Simulation summary

formula, symmetry, system, method, remark, result, observed
Ga₄N₂AsSb, P4̄m2, "neutral Ga_Sb defect, 32-atom supercell, referenced to the pure elements", MACE-MPA-0 (machine-learned potential), doubtful: it relaxed to a cell whose proportions differ from the given one's by over 8%, formation energy -0.13 eV, -
Y₃Cu₂In₃(101̄0) slab, P6̄2m, film thickness 19.4 Å, HSE, -, density of states within about 0.2 eV of the Fermi level 0.607 states/eV per atom, -
T′-lanthanum copper oxide, I4/mmm, "Br_O defect (4-fold site), doped with 5% bromine", r²SCAN, -, density of states within about 0.4 eV of the Fermi level 0.107 states/eV per atom, -
Ga₅N₂P₃, Imm2, -, LDA, -, density of states within about 0.2 eV of the Fermi level 0.011 states/eV per atom, -
Mn₂FeSi, I4/mmm, "As_Si defect, sublattice concentration 1/8", MACE-MPA-0 (machine-learned potential), -, substitution energy 1.13 eV, -
PdTl₂(101) slab, I4/mcm, film thickness 10.9 Å, r²SCAN, -, mean distance to the nearest neighbour 2.819 Å; distance between the film's outermost nuclei 9.782 Å; shortest distance between two atoms 2.735 Å, -
Sc₅GeTe₄(100) slab, I4/m, film thickness 13.7 Å, r²SCAN, -, density of states within about 0.2 eV of the Fermi level 0.674 states/eV per atom, -
Ru₂CuAl₃(100) slab, Pmma, film thickness 10.4 Å, r2SCAN+SOC, -, density of states within about 0.2 eV of the Fermi level 0.606 states/eV per atom, -
SrLa₂, I4/mmm, -, MACE-MPA-0 (machine-learned potential), -, bulk modulus 23 GPa, -
6H-zinc monosulfide, -, -, r²SCAN, -, lattice constant a 3.809 Å; lattice constant c 18.69 Å, "a = 3.821, c = 18.73 Å (6H)"
V₅O₁₂, P1, "neutral Vac_O defect (site 8 of 12), 34 atoms/cell", HSE, -, mean outward shift of the defect site's first shell of neighbours 0.483 Å; largest shift of a host atom 0.533 Å, -
CaYAuAg(110) slab, F4̄3m, film thickness 10.1 Å, rMS-RPBEl, doubtful: it includes the strain energy of another functional's geometry, surface energy 0.76 J/m², -
PtSeTe(112̄0) slab, P3m1, film thickness 3.9 Å, LDA, doubtful: it includes the strain energy of another functional's geometry, surface energy 0.98 J/m², -
ilmenite-type zinc metagermanate, R3̄, "Rh_Ge defect, sublattice concentration 1/8", PBE0, "doubtful: the run may have ended in a false, metastable or unconverged electronic or spin state", calculated widest gap near the Fermi level 2.864 eV; calculated gap between filled and empty levels 0.000 eV; largest spin moment on one atom 0.530 μB, -
Ti₂MoAl(110) slab, P4/mmm, film thickness 9.1 Å, r²SCAN, -, work function 4.62 eV, -
Mg₃ZrIr₄, P4/mmm, "neutral Mg_Ir defect, 32-atom supercell, referenced to the pure elements", GGA-PBEsol, -, formation energy 0.56 eV, -
Cd2Nb2O7, C2/m, -, r²SCAN, -, lattice constant a 6.823 Å; lattice constant b 9.338 Å; lattice constant c 5.447 Å; density 5.094 g/cm³; mean distance to the nearest neighbour 1.927 Å; β of the conventional cell 100.9 °, "Cd2Nb2O7 (cubic, Fd-3m): density 6.28 g/cm³ (298 K)"
WTi₂VC₄, -, "(112̄0) slab, with a thickness of about 8 Å", GGA-PBEsol, -, density of states within about 0.2 eV of the Fermi level 0.410 states/eV per atom, -
21R-carborundum, -, "Bi_Si defect (site 2 of 7), doped with 4.76% bismuth", r²SCAN, -, lattice constant a 3.115 Å; lattice constant c 53.41 Å; mean distance from the doped site to its 4 nearest neighbours 2.215 Å; change in volume per atom 3.413 %, -
V₅Ir(010) slab, Cmmm, film thickness 18.7 Å, HSE, -, density of states within about 0.2 eV of the Fermi level 0.640 states/eV per atom, -
Ba₃Ga₄Si₂(110) slab, C2/m, film thickness 16.2 Å, r2SCAN+D3(BJ), -, calculated band gap 0.00 eV, -
HfZrS₃Te, Pm, "2D sheet, 2-layer", TM, doubtful, electron affinity 4.94 eV, -
MgMnF₄(110) slab, C2/c, film thickness 9.2 Å, GGA-PBEsol, -, ionization potential 5.27 eV, -
La3Pd4, R-3, -, mBEEF, -, density of states within about 0.4 eV of the Fermi level 0.579 states/eV per atom, -